When Hf3Ta5V16 (P-43m) is calculated with DFT-r2SCAN, the shear modulus μ is 18 GPa and the Young's modulus is 53 GPa.
We ran DFT-PBE on CeRu3Ge2 (P6/mmm) and found that its computed band-gap energy is 0.0 eV.
We ran r2SCAN+rVV10 on BaAlSn (P-6m2) and found that its magnetic moment is 0.0 μB/atom.
When Ni4Pt5Al9 (P-3m1) is calculated with DFT-PBE, the magnetic moment is 0.0 μB/atom.
We ran r2SCAN+rVV10 on NSCl (Immm) and found that its calculated density is 1.89 g/cc, its energy relative to competing phases is 639 meV/atom and its cohesive energy per atom is 2.62 eV per atom. Experiment gives NSCl (phase not stated) a density of 2.09 g/cm³.
We ran r2SCAN+rVV10 on BaBiTeS2 (P2_1/m) and found that its magnetic moment is 0.0 μB/atom.
We ran DFT-r2SCAN on YSc2B6 (P6/mmm) and found that its volume is 11 Å^3/atom.
When K2SnI6 (Fm-3m) is calculated with HSE06 with spin-orbit coupling, the HSE06 direct–fundamental gap difference including SOC is 0.00 eV and the SOC-induced band gap narrowing (HSE06) is 0.13 eV.
When LiMo2O4 (P2_1) is calculated with r2SCAN+U, the highest magnetic moment on any atom is 1.67 μB, the saturation magnetization is 0.72 T and the energy of the lowest non-ferromagnetic order relative to the ferromagnetic state is 1 meV per magnetic atom.
We ran DFT-PBE on beta1-Mg3In and found that its incompressibility is 39 GPa.
We ran DFT-PBE on PbNiO3 (R3c) and found that its volume is 12 Å^3/atom.
We ran DFT-r2SCAN on MoIrPt (Pnma) and found that its volume is 15 Å^3/atom.